DFT results

formula	symmetry	system	functional	remark	result
Cs3 Rb1 Te2	P-4m2, tetragonal	-0.75% biaxial strain in the (001) plane	r²SCAN	-	lowest Γ-point phonon frequency excluding acoustic modes (imaginary reported as negative) 36.88 cm⁻¹; average electronic part of the relative permittivity 3.283; orientationally averaged refractive index in the long-wavelength limit 1.812; refractive index difference ne − no 0.004
Ba1 Mn2 Sb2	I4/mmm, tetragonal	-	PBEsol	not the ground state	lowest Γ-point phonon frequency excluding acoustic modes (imaginary reported as negative) 36.57 cm⁻¹
Mg2 Ti1	P6/mmm, hexagonal	-	HSE06	-	lowest Γ-point phonon frequency excluding acoustic modes (imaginary reported as negative) 43.43 cm⁻¹
Cd3 Ni2 Zr1	P6/mmm, hexagonal	-	HSE06	-	lowest Γ-point phonon frequency excluding acoustic modes (imaginary reported as negative) -54.21 cm⁻¹
antiperovskite Ca3SnO	-	-4.5% uniaxial strain along [111], other dimensions held	GAM	-	lowest Γ-point phonon frequency excluding acoustic modes (imaginary reported as negative) 125.2 cm⁻¹
Cs1 N2 V1	Fd-3m, cubic	-	PET-OMat-S (machine-learned potential)	-	lowest Γ-point phonon frequency excluding acoustic modes (imaginary reported as negative) 86.89 cm⁻¹
Al3PAs2	I-4m2	at 2 GPa	r²SCAN	-	lowest Γ-point phonon frequency excluding acoustic modes (imaginary reported as negative) 97.98 cm⁻¹; orientation-averaged phonon thermal conductivity at room temperature 60.80 W/(m K); κ_lat ⊥ c at room temperature 66.40 W/(m K); Tr(κL)/3 at room temperature with zero isotopic mass variance 60.80 W/(m K)
Co1 Fe1 Mo1 Pb1	F-43m, cubic	on the lattice of CrFeCoPb	HSE06	doubtful	lowest Γ-point phonon frequency excluding acoustic modes (imaginary reported as negative) -239.4 cm⁻¹
Cs2 F6 Pd1	P-3m1, trigonal	at 10 GPa	PBEsol	-	lowest Γ-point phonon frequency excluding acoustic modes (imaginary reported as negative) 91.13 cm⁻¹; average electronic part of the relative permittivity 3.276; orientationally averaged refractive index in the long-wavelength limit 1.810; refractive index difference ne − no -0.018
Al1 Be1 Ga1 Te4	I-4, tetragonal	+0.8% biaxial strain in the (001) plane	r²SCAN	-	lowest Γ-point phonon frequency excluding acoustic modes (imaginary reported as negative) 73.18 cm⁻¹
Cl2 I2 Pb1 Sn1	P-1, triclinic	-	r2SCAN+rVV10	-	lowest Γ-point phonon frequency excluding acoustic modes (imaginary reported as negative) 31.44 cm⁻¹
Sr4SnTe5	I4/mmm	-0.75% uniaxial strain along [001]	r²SCAN	-	lowest Γ-point phonon frequency excluding acoustic modes (imaginary reported as negative) -73.03 cm⁻¹